Crystal  Space group  Functional  Theoretical electronic band gap Eg with SOC included [eV]
Cu4PtO5  P2/m  r²SCAN+U  0.00
InSn3  P21/m  r2SCAN  0.00
Sc6SnAs2Te3  C2/m  r2SCAN  0.00
La3PdPt2Pb3  P-62m  r2SCAN  0.00
Rb4NaNp3S8  R-3m  r²SCAN+rVV10  0.00
BaAu3As  I4mm  r2SCAN  0.00
Ba2SrSnN  P4/mmm  r²SCAN+rVV10  0.00
Mg2Pt3Sb  R-3m  r2SCAN  0.00
Zr2NiIr3Si4  P-4m2  r2SCAN  0.00
Ta2NbRh3  P4/mmm  r2SCAN  0.00
TaRhAuZn  P4mm  r2SCAN  0.00
PbZr2O2  I4/mmm  HSE06  0.00
Sc6PtCu2  Immm  r2SCAN  0.00
FeCoSn2  P2/m  r2SCAN  0.00
HfRuB4  Cmmm  r2SCAN  0.00
ScPd4Sn  C2/m  r2SCAN  0.00